{"compound": "tetragonal YBi2O4Cl", "space_group": "#123", "method": "DFT-r2SCAN", "per-atom electron population of the occupied O(2p) states": 5.0, "centroid of the occupied O 2p PDOS (E_VBM = 0) [eV]": -2.26, "per-atom electron population of the occupied Cl(3p) states": 5.6, "centroid of the occupied Cl 3p PDOS (E_VBM = 0) [eV]": -1.98}
{"compound": "Ba3AgSn3", "space_group": "C2/m", "method": "DFT-r2SCAN", "per-atom electron population of the occupied Ba(5p) states": 6.0, "mean energy of the filled barium 5p states measured from the Fermi level [eV]": -13.90, "per-atom electron population of the occupied Ag(4d) states": 9.9, "mean energy of the filled silver 4d states measured from the Fermi level [eV]": -4.57, "per-atom electron population of the occupied Sn(5s) states": 1.6, "mean energy of the filled tin 5s states measured from the Fermi level [eV]": -6.88}
{"compound": "tetragonal intermetallic LaIn2Bi", "space_group": "#123", "method": "r2SCAN+rVV10", "per-atom electron population of the occupied In(5p) states": 1.7, "mean energy of the filled indium 5p states measured from the Fermi level [eV]": -2.71, "per-atom electron population of the occupied Bi(6s) states": 1.6, "mean energy of the filled bismuth 6s states measured from the Fermi level [eV]": -11.01, "per-atom electron population of the occupied Bi(6p) states": 3.1, "mean energy of the filled bismuth 6p states measured from the Fermi level [eV]": -2.77}
{"compound": "orthorhombic intermetallic Zr2AuGa3", "space_group": "#69", "method": "DFT-r2SCAN", "per-atom electron population of the occupied Ga(4p) states": 2.4, "mean energy of the filled gallium 4p states measured from the Fermi level [eV]": -3.67}
{"compound": "orthorhombic Gd2YCuAl3Si2", "space_group": "#38", "method": "DFT-r2SCAN", "per-atom electron population of the occupied Cu(3d) states": 9.7, "mean energy of the filled copper 3d states measured from the Fermi level [eV]": -3.82, "per-atom electron population of the occupied Al(3p) states": 2.2, "mean energy of the filled aluminum 3p states measured from the Fermi level [eV]": -3.36, "per-atom electron population of the occupied Si(3p) states": 2.9, "mean energy of the filled silicon 3p states measured from the Fermi level [eV]": -2.85}
{"compound": "tetragonal magnesium nickel iridium boride MgNi2IrB", "space_group": "#123", "method": "DFT-r2SCAN", "per-atom electron population of the occupied Ni(3d) states": 8.9, "mean energy of the filled nickel 3d states measured from the Fermi level [eV]": -1.86, "per-atom electron population of the occupied Ir(5d) states": 8.2, "mean energy of the filled iridium 5d states measured from the Fermi level [eV]": -3.15, "per-atom electron population of the occupied B(2p) states": 2.8, "mean energy of the filled boron 2p states measured from the Fermi level [eV]": -4.96}
{"compound": "tetragonal calcium copper silicide CaCuSi3", "space_group": "#107", "method": "DFT-r2SCAN", "per-atom electron population of the occupied Cu(3d) states": 9.7, "mean energy of the filled copper 3d states measured from the Fermi level [eV]": -4.39, "per-atom electron population of the occupied Si(3p) states": 3.1, "mean energy of the filled silicon 3p states measured from the Fermi level [eV]": -4.22}
{"compound": "monoclinic intermetallic SrCoZn11", "space_group": "#12", "method": "DFT-r2SCAN", "per-atom electron population of the occupied Co(3d) states": 8.0, "mean energy of the filled cobalt 3d states measured from the Fermi level [eV]": -2.11, "per-atom electron population of the occupied Zn(3d) states": 10, "mean energy of the filled zinc 3d states measured from the Fermi level [eV]": -7.64}
{"compound": "tetragonal silver scandium indium selenide Ag2ScInSe4", "space_group": "#82", "method": "r2SCAN+rVV10", "per-atom electron population of the occupied Ag(4d) states": 9.8, "centroid of the occupied Ag 4d PDOS (E_VBM = 0) [eV]": -2.84, "per-atom electron population of the occupied Sc(3d) states": 1.6, "per-atom electron population of the occupied In(5s) states": 1.0, "centroid of the occupied In 5s PDOS (E_VBM = 0) [eV]": -6.15, "per-atom electron population of the occupied In(5p) states": 1.6}
{"compound": "cubic hafnium copper oxide Hf4Cu2O", "space_group": "#227", "method": "DFT-r2SCAN", "per-atom electron population of the occupied Hf(5d) states": 3.1, "mean energy of the filled hafnium 5d states measured from the Fermi level [eV]": -2.14, "per-atom electron population of the occupied Cu(3d) states": 9.6, "mean energy of the filled copper 3d states measured from the Fermi level [eV]": -3.60, "per-atom electron population of the occupied O(2p) states": 4.8, "mean energy of the filled oxygen 2p states measured from the Fermi level [eV]": -7.70}
{"compound": "rhombohedral intermetallic Mg16ZrAl12", "space_group": "#160", "method": "DFT-r2SCAN", "per-atom electron population of the occupied Zr(4d) states": 3.5, "mean energy of the filled zirconium 4d states measured from the Fermi level [eV]": -1.84, "per-atom electron population of the occupied Al(3p) states": 3.0, "mean energy of the filled aluminum 3p states measured from the Fermi level [eV]": -3.30}
{"compound": "tetragonal lanthanum platinum silver silicide La2Pt4AgSi3", "space_group": "#115", "method": "DFT-r2SCAN", "per-atom electron population of the occupied Ag(4d) states": 9.7, "mean energy of the filled silver 4d states measured from the Fermi level [eV]": -5.14, "per-atom electron population of the occupied Si(3p) states": 2.8, "mean energy of the filled silicon 3p states measured from the Fermi level [eV]": -3.78}
{"compound": "hexagonal titanium copper tin carbide Ti4CuSnC2", "space_group": "#187", "method": "DFT-r2SCAN", "per-atom electron population of the occupied Ti(3d) states": 2.8, "mean energy of the filled titanium 3d states measured from the Fermi level [eV]": -2.42, "per-atom electron population of the occupied Cu(3d) states": 9.7, "mean energy of the filled copper 3d states measured from the Fermi level [eV]": -3.08, "per-atom electron population of the occupied Sn(5s) states": 1.4, "mean energy of the filled tin 5s states measured from the Fermi level [eV]": -7.81}
{"compound": "monoclinic Cu3TaTeSe2S", "space_group": "#8", "method": "DFT-r2SCAN", "per-atom electron population of the occupied Te(5p) states": 4.4, "centroid of the occupied Te 5p PDOS (E_VBM = 0) [eV]": -2.77, "per-atom electron population of the occupied Se(4p) states": 4.6, "centroid of the occupied Se 4p PDOS (E_VBM = 0) [eV]": -3.43, "per-atom electron population of the occupied S(3p) states": 4.6, "centroid of the occupied S 3p PDOS (E_VBM = 0) [eV]": -4.02}
{"compound": "orthorhombic strontium ruthenium oxide Sr4Ru3O10", "space_group": "#64", "method": "DFT-r2SCAN", "per-atom electron population of the occupied Ru(4d) states": 5.9, "mean energy of the filled ruthenium 4d states measured from the Fermi level [eV]": -4.17, "per-atom electron population of the occupied O(2p) states": 5.1, "mean energy of the filled oxygen 2p states measured from the Fermi level [eV]": -4.34}
{"compound": "triclinic C16H32N4O8S2", "space_group": "#2", "method": "r2SCAN+rVV10", "per-atom electron population of the occupied N(2p) states": 4.1, "centroid of the occupied N 2p PDOS (E_VBM = 0) [eV]": -5.42, "per-atom electron population of the occupied S(3p) states": 1.5, "centroid of the occupied S 3p PDOS (E_VBM = 0) [eV]": -6.62}